a-HfO2 with an OH site density of 6.7 sites/nm², reaction Hf(NMe2)4 → HfC8H24N4(H)* (in which the surface's O-H bond parts, with what it took from the surface in brackets; Hf(NMe2)4 = tetrakis(dimethylamido)hafnium) at a full inhibitor layer of bis(dimethylamino)dimethylsilane (bound by SiMe2(NMe2)2 + H* → SiC4H12N* + C2H7N; 1.7 per nm²), 1.19 nm² supercell, gas pressure 10 Pa by transition-state theory on r2SCAN+rVV10 (remark: not checked against measurements; one patch of a glass that a learned potential made; with estimated vibrations) => log10 of the forward prefactor in s⁻¹ at 250 °C, with the adsorbed state as the initial state 9.9, common logarithm of the forward reaction rate coefficient (per second, from the adsorbed state) at 250 °C 4.2
reaction NH* + O* → OH* + N* on Si-terminated tetragonal WSi2(112) by harmonic transition-state theory on optB88-vdW//rev-vdW-DF2 (remark: the same calculation in rev-vdW-DF2 missed its lab check on barriers) => 300 °C reverse rate constant per site at unit coverages, log10(k/s⁻¹) 7.0
adsorbate-free monoclinic ZrO2(-111) surface, ordered monolayer of the sulfonic acid C8H18O3S (R-SO3H → RSO3* + H*, R = octyl, H* on a surface anion) by optB88-vdW on rev-vdW-DF2 geometries (remark: not checked against measurements; a small difference, which magnifies errors) => grafting energy per additional molecule between grafting densities of 2.25 and 4.51 nm⁻² (negative = favourable) -2.4 eV
amorphous Si2N2O (1.7 NH2/nm², 3.4 OH/nm², 3.4 NH/nm²), reaction O-H* + MoF6 → O-MoF5* + HF, 1.18 nm² supercell by r2SCAN+rVV10 (remark: its edge-sharing tetrahedra may be unusually reactive; one patch of a glass that a learned potential made; the slab has a lower form) => product-state length of the newly formed Mo–O bond 1.81 angstrom
wurtzite-structure AlN containing 25 at.% beryllium and 25 at.% titanium relative to total cations, zero stress, one Al24Be12Ti12N48 special quasirandom structure (SQS), single-domain by r²SCAN (remark: not checked against measurements; linear only in small strains) => elastic stiffness constant C11 316 GPa, elastic stiffness constant C12 137 GPa, elastic stiffness constant C13 116 GPa, elastic stiffness constant C33 192 GPa, elastic stiffness constant C44 113 GPa
Al0.67Sc0.33N (wurtzite), B content 12.5% of cation sites, no applied stress, one SQS realization with cell contents Al26Sc16B6N48 by GGA-PBEsol => √(C_33^D/ρ) 7.69 km/s
H-decorated O vacancy near the interface of amorphous SiO2 on amorphous InGaZnO4 (interface model 2), at a depth of 0.4 Å in amorphous SiO2 from interface 1 by r²SCAN (remark: one site in one model; includes a wider rearrangement of the stack; not checked against measurements) => binding energy (positive if bound) relative to interstitial H 5.0 Å into the amorphous SiO2, Fermi level at the CBM of amorphous InGaZnO4 0.88 eV
zinc-blende SiGe (F-43m), vacancy of Ge next to a vacancy of Si, an ordered alloy, in its lowest form at each charge by HSE (remark: the spin is unsure; it may have changed its form; not checked against measurements) => strain-induced change in formation energy of the defect in charge state -1 with the Fermi level at the valence band maximum, most favourable orientation, (001) biaxial strain of -2% -1059 meV, change in defect formation energy at -1% strain under uniaxial stress along [110] for charge state -1, most favorable orientation, Fermi level at the VBM -437 meV